With r2SCAN+rVV10, we obtain for triclinic C$_{23}$H$_{28}$NO$_3$P in P1 a mean Bader charge (C) of 0.07 e and a mean Bader charge (H) of 0.02 e. Calculations on orthorhombic Y$_6$AlSe$_4$ in Cmcm with r2SCAN+rVV10 yield a mean Bader charge (Y) of 1.48 e, a mean Bader charge (Al) of -2.38 e and a mean Bader charge (Se) of -1.63 e. Calculations on orthorhombic CaCrPa$_2$O$_8$ in Cmmm with r2SCAN meta-GGA yield a mean Bader charge (Ca) of 1.62 e, a mean Bader charge (Cr) of 2.12 e, a mean Bader charge (Pa) of 2.97 e and a mean Bader charge (O) of -1.21 e. Calculations on tetragonal LiCe$_5$S$_8$ in I$\bar{4}$ with r2SCAN meta-GGA yield a mean Bader charge (Li) of 0.92 e, a mean Bader charge (Ce) of 1.87 e and a mean Bader charge (S) of -1.28 e.